Calculated properties

According to optB88-vdW, RuAsTe [P21/c, #14] (remark: doubtful: it includes the strain energy of another functional's geometry) has an E_f of -0.27 eV/atom. At the PET-OMat-S+D3(BJ) (machine-learned potential) level, Bi2SnBa2 [C2/m, #12] shows an E_f of -0.69 eV/atom. According to HSE, MoV3Ta2 [R-3m, #166] (remark: doubtful: it includes the strain energy of another functional's geometry) has an E_f of -0.24 eV/atom. At the LDA level, V3Se4 [C2/m] (remark: doubtful: it includes the strain energy of another functional's geometry) shows an E_f of -0.74 eV/atom. At the SCAN level, IrCoRhAl4 [Amm2] (remark: doubtful: it includes the strain energy of another functional's geometry) shows an E_f of -0.91 eV/atom. At the SevenNet-0 (machine-learned potential) level, ZrScSe3 [P-6c2, #188] shows an E_f of -1.48 eV/atom. According to LDA, Bi2Sb2Ga2Te9 [C2/m] (remark: doubtful: it includes the strain energy of another functional's geometry) has an E_f of -0.13 eV/atom. At the HSE level, Pb8S2TeSe5 [I4/mmm, #139] shows an E_f of -0.55 eV/atom. In the lab, Sn2S3 (orthorhombic, Pnma) shows a formation enthalpy of -263.6 kJ/mol (298 K). At the rev-vdW-DF2 level, tin sesquisulfide [R-3, #148] shows an E_f of -0.46 eV/atom. At the MACE-MPA-0 (machine-learned potential) level, Co2ZrP2 [I4/mmm, #139] shows an E_f of -0.91 eV/atom. At the r²SCAN level, Zn2TlRbSb2 [P-3m1, #164] shows an E_f of -0.29 eV/atom. According to GGA-PBEsol, Sn3NiRu2Sc3 [P-62m, #189] has an E_f of -0.62 eV/atom. At the LDA level, ZrIn2Se3 [P21/m, #11] (remark: doubtful: it includes the strain energy of another functional's geometry) shows an E_f of -0.82 eV/atom. According to GGA-PBEsol, Pb3Sn2SeTe4 [I4/mmm] has an E_f of -0.36 eV/atom. According to MACE-MPA-0 (machine-learned potential), MoW2Nb [F-43m, #216] has an E_f of -0.08 eV/atom. At the GGA-PBEsol level, Mg2ZrTi [P4mm] shows an E_f of 0.02 eV/atom. At the r2SCAN+D3(BJ)-ATM level, GaMgAs [C2, #5] shows an E_f of -0.42 eV/atom. According to GGA-PBEsol, Au5Pd7 [C2/m, #12] has an E_f of -0.04 eV/atom. According to GGA-PBEsol, Pt2Sc2Mg [P4/mbm, #127] has an E_f of -0.99 eV/atom. According to PET-OMAD-S+D3(BJ) (machine-learned potential), Mg4Se2I3Br [Cm] has an E_f of -1.41 eV/atom. At the HSE level, RhCoNb6 [Pm-3, #200] shows an E_f of -0.14 eV/atom. According to GGA-PBEsol, Zr2O [Pnnm, #58] has an E_f of -1.91 eV/atom. At the PET-OMat-S (machine-learned potential) level, CoAg2Cu [Pmm2] shows an E_f of 0.32 eV/atom. According to HSE, Sc2S2Te [Immm, #71] has an E_f of -1.92 eV/atom.